Compound	Space group	Case	Theory	Remark	Median mean free path Λ of thermal energy carriers [nm]	Median group speed of heat-conducting phonon modes [km s⁻¹]	Median τ of heat-carrying phonons [ps]
Nb3Si	I-4	at 300 K	r2SCAN	-	62	3.0	19
BaMnSe$_{2}$	P2$_{1}$/c	T/K = 300	r2SCAN+rVV10	-	22	1.7	12
zinc-blende gallium(III) antimonide	-	T/K = 600	r2SCAN+rVV10	-	180	2.3	100
InAlO2	R-3m	at 600 K	r2SCAN	These force constants put the top of the spectrum at 704 cm⁻¹, where frozen waves give 798, so the fit is doubtful	17	4.2	4.1
Zn$_{2}$TeS	Cm	T/K = 300	r2SCAN	-	160	2.1	70
Y3CrO6	R-3	at 300 K	r2SCAN+U	-	130	3.5	30
SrCu$_{2}$(TeO$_{3}$)$_{2}$Cl$_{2}$	P2$_{1}$	T/K = 600	r2SCAN	-	11	2.1	5.0
CrNb$_{2}$O$_{6}$	C2/c	T/K = 300	r2SCAN+U	-	31	3.2	8.6
SrMg2S3	P-3m1	at 300 K	r2SCAN	-	9.9	2.7	4.5
MgBeSe2	Cm	at 600 K	r2SCAN	-	43	2.6	15
Ca$_{2}$Cu$_{2}$ZrS$_{5}$	C2/m	T/K = 300	r2SCAN	-	11	2.6	4.2
CaMo$_{2}$O$_{4}$	Pmmn	T/K = 600	r2SCAN+U	-	19	3.2	5.4
CuZn$_{2}$(PO$_{4}$)$_{2}$	P$\bar{1}$	T/K = 300	r2SCAN	-	48	3.0	12
CaZn$_{2}$N$_{2}$	P$\bar{3}$m1	T/K = 300	r2SCAN	-	46	3.7	9.7
In$_{2}$SnO$_{5}$	Cmcm	T/K = 600	r2SCAN	-	24	3.0	6.3
Ho(OH)$_{2}$Cl	P2$_{1}$/m	T/K = 300	r2SCAN+rVV10	-	27	2.4	10
Ba$_{5}$Bi$_{3}$F	I4/mcm	T/K = 300	r2SCAN+rVV10	-	8.1	1.4	5.4
Co(SO$_{4}$)F	P$\bar{1}$	T/K = 300	r2SCAN+U	-	12	2.8	3.8
α-MgCl2	R-3m	at 600 K	r2SCAN+rVV10	-	7.0	3.2	1.9
ditin trisulfide	P2$_{1}$/m	T/K = 300	r2SCAN+rVV10	-	23	2.0	12
Nd$_{2}$SnS$_{5}$	Pbam	T/K = 300	r2SCAN	-	14	2.2	6.1
Ba2CaTeO6	Fm-3m	at 600 K	r2SCAN	-	3.5	2.8	1.5
AgGaCr4Se8	F-43m	at 300 K	r2SCAN	-	120	2.1	39
Zr$_{2}$MoO$_{6}$	P$\bar{1}$	T/K = 600	r2SCAN+U	-	20	4.1	4.4